formula	case	theory	result
single gas-phase pair of neutral S and Pb atoms	energetically most favorable electronic state identified	scalar-relativistic r2SCAN	energy of the next electron configuration found above the lowest (0.3 Å apart) 0.22 eV; energy of the next electron configuration found above the lowest (0.35 Å apart) 0.28 eV; energy of the next electron configuration found above the lowest (0.4 Å apart) 0.19 eV; energy of the next electron configuration found above the lowest (0.45 Å apart) 0.01 eV; energy of the next electron configuration found above the lowest (0.5 Å apart) 0.04 eV; energy of the next electron configuration found above the lowest (0.6 Å apart) 0.41 eV
single gas-phase pair of neutral Cu and Ba atoms	energetically most favorable electronic state identified	scalar-relativistic r2SCAN	energy of the next electron configuration found above the lowest (1.6 Å apart) 0.33 eV; energy of the next electron configuration found above the lowest (1.8 Å apart) 0.30 eV; energy of the next electron configuration found above the lowest (2 Å apart) 0.04 eV; energy of the next electron configuration found above the lowest (2.2 Å apart) 0.21 eV; energy of the next electron configuration found above the lowest (2.4 Å apart) 0.42 eV